Crystal, Symmetry, System, Method, Electron affinity χ [eV]
In2AlPAs2, "I-4m2, tetragonal", "(100) slab, 4.2 Å slab", HSE06, 3.3